Computed values

DFT (PBE) predicts that the (0001) face of Lu$_{2}$C [R$\bar{3}$m, rhombohedral] has a surface energy of 0.92 J/m².

DFT (r2SCAN) predicts that AlNaK$_{4}$O$_{4}$ [I$\bar{4}$, tetragonal] has a net moment of 0.00 μB per atom.

DFT (r2SCAN) predicts that BeLiN [P2$_{1}$/c, monoclinic] has an energy of formation of -0.95 eV per atom.

r²SCAN+rVV10 predicts that the (100) face of Al$_{2}$BeTe$_{4}$ [I$\bar{4}$, tetragonal] has a semilocal ionisation energy of 5.92 eV and a semilocal electron affinity of 4.01 eV.

VASP (PBE, k-mesh) gives the (SV)⁰ centre in the 3C polytype of SiC a zero-phonon line of 0.5562 eV, a Huang-Rhys factor S of 2.27 and a radiative lifetime of 639 ns.

RPBE gives the (0001) face of Mo$_{5}$Ti$_{2}$S$_{13}$ [P6$_{3}$/m, hexagonal] an adsorption energy of whole H2 in RPBE of -0.20 eV.

HSE06+D3 gives Nb$_{2}$MoO$_{14}$Se$_{2}$ [C2, monoclinic] a calculated least direct gap of 4.12 eV, a density of 4.06 g/cm³ and an energy above competing phases of 79 meV/atom.

hybrid DFT (HSE06) gives BiCl$_{3}$ [Fddd, orthorhombic] a calculated least direct gap of 4.38 eV.